Calculated properties

crystal & space group & case & theory & remark & hole effective mass (harmonic mean over directions) [m₀] \\
\hline
rutile ZnF2 & P42/mnm & -1.5% uniaxial strain along [001] & PBE+D3 & doubtful & 3.070 \\